Computed values

r2SCAN+rVV10//rev-vdW-DF2 predicts that RhI2 on Rh(111) (remark: the same calculation in rev-vdW-DF2 missed its lab check; the slab's lower magnetic state isn't used) has a formation energy (reference species: Rh(s), HI(g), H2(g)) of -3.76 eV. RPBE//rev-vdW-DF2 gives CH3CH(CH2)OH on Mo(110) (remark: the same calculation in rev-vdW-DF2 missed its lab check) an energy of formation from CH4(g), H2O(g) and H2(g) of 2.88 eV.